1. amorphous HfO2 between Ti3AlC(001) electrodes, mean line of the regular O atoms 3 to 5.5 Å from the metal in the amorphous HfO2 in a stack: PBEsol on r2SCAN geometries (remark: one small model of the interface) std. dev. over atoms of the initial-state O 1s BE shift 0.31 eV
2. SiO2 on the polar faces of 4H-SiC (model 2), mean line of the regular O atoms inside the amorphous SiO2 in a stack: PBEsol on HSE06 geometries (remark: one small model of the interface) std. dev. over atoms of the initial-state O 1s BE shift 0.18 eV
3. amorphous In-Zn-O with In:Zn = 2:1, 96 O atoms, quenched sample no. 1, free of defects: r²SCAN (remark: not checked against measurements; a learned potential made the glass) σ of the initial-state O 1s CLS over atoms 0.29 eV, lowest O 1s core-electron binding energy (CEBE) shift from the site average in the initial-state picture -0.59 eV, ΔBE_max(O 1s) (initial-state approximation, referenced to the site average) 0.78 eV
4. Hf₀.₅Zr₀.₅O₂ on SiO₂/Si(001), mean line of the regular O atoms inside the amorphous SiO2 on the channel's lower face in a stack: PBEsol on HSE06 geometries (remark: one small model of the interface) std. dev. over atoms of the initial-state O 1s BE shift 0.32 eV
5. 4H-SiC(0001) with an overlayer of Al₂O₃, mean line of the regular O atoms inside the amorphous Al2O3 in a stack: PBEsol on HSE06 geometries (remark: one small model of the interface) std. dev. over atoms of the initial-state O 1s BE shift 0.49 eV
6. amorphous ZrO2 between TiN(001) electrodes with 5.2 more O per nm², mean line of the regular O atoms 3 to 5.5 Å from the metal in the amorphous ZrO2 in a stack: PBEsol on r2SCAN geometries (remark: one small model of the interface) std. dev. over atoms of the initial-state O 1s BE shift 0.21 eV
7. (111)Si/SiO₂ structure (model no. 2), mean line of the regular O atoms inside the amorphous SiO2 in a stack: PBEsol on HSE06 geometries (remark: one small model of the interface) std. dev. over atoms of the initial-state O 1s BE shift 0.12 eV
8. SiO₂ on unstrained Si₀.₇₅Ge₀.₂₅(001), mean line of the regular O atoms inside the amorphous SiO2 in a stack: PBEsol on HSE06 geometries (remark: one small model of the interface; the alloy is an ordered stand-in) std. dev. over atoms of the initial-state O 1s BE shift 0.12 eV
9. metal-insulator-metal stack (amorphous Al₂O₃, TiN(001) electrodes), mean line of the regular O atoms 3 to 5.5 Å from the metal in the amorphous Al2O3 in a stack: PBEsol on r2SCAN geometries (remark: one small model of the interface; the stack has a lower, rebuilt form) std. dev. over atoms of the initial-state O 1s BE shift 0.36 eV
10. amorphous In-Ga-O with In:Ga = 3:1, 108 O atoms, quenched sample no. 1, free of defects: r²SCAN (remark: not checked against measurements; a learned potential made the glass) σ of the initial-state O 1s CLS over atoms 0.36 eV, lowest O 1s core-electron binding energy (CEBE) shift from the site average in the initial-state picture -0.89 eV, ΔBE_max(O 1s) (initial-state approximation, referenced to the site average) 1.24 eV
11. amorphous 2:3:1 indium-gallium-zinc oxide, 102 O atoms, quenched sample no. 1, free of defects: r²SCAN (remark: not checked against measurements; a learned potential made the glass) σ of the initial-state O 1s CLS over atoms 0.42 eV, lowest O 1s core-electron binding energy (CEBE) shift from the site average in the initial-state picture -1.03 eV, ΔBE_max(O 1s) (initial-state approximation, referenced to the site average) 1.22 eV
12. amorphous SiO₂ on (010) β-Ga₂O₃, mean line of the regular O atoms inside the β-Ga2O3 in a stack: PBEsol on HSE06 geometries (remark: one small model of the interface) std. dev. over atoms of the initial-state O 1s BE shift 0.21 eV
13. amorphous In-Zn-O with In:Zn = 1:5, 78 O atoms, quenched sample no. 2, free of defects: r²SCAN (remark: not checked against measurements; a learned potential made the glass) σ of the initial-state O 1s CLS over atoms 0.33 eV, lowest O 1s core-electron binding energy (CEBE) shift from the site average in the initial-state picture -0.77 eV, ΔBE_max(O 1s) (initial-state approximation, referenced to the site average) 0.79 eV
14. a-InGaZnO₄ (cooling rate 270 K/ps), 96 O atoms, quenched sample no. 2, free of defects: r²SCAN (remark: not checked against measurements; a learned potential made the glass) σ of the initial-state O 1s CLS over atoms 0.38 eV, lowest O 1s core-electron binding energy (CEBE) shift from the site average in the initial-state picture -0.80 eV, ΔBE_max(O 1s) (initial-state approximation, referenced to the site average) 0.89 eV
15. amorphous 10:1:1 indium-gallium-zinc oxide, 105 O atoms, quenched sample no. 1, free of defects: r²SCAN (remark: not checked against measurements; a learned potential made the glass) σ of the initial-state O 1s CLS over atoms 0.30 eV, lowest O 1s core-electron binding energy (CEBE) shift from the site average in the initial-state picture -0.72 eV, ΔBE_max(O 1s) (initial-state approximation, referenced to the site average) 0.81 eV
16. amorphous Al₂O₃ on cubic bixbyite In₂O₃(001), mean line of the regular O atoms inside the amorphous Al2O3 in a stack: PBEsol on HSE06 geometries (remark: one small model of the interface) std. dev. over atoms of the initial-state O 1s BE shift 0.43 eV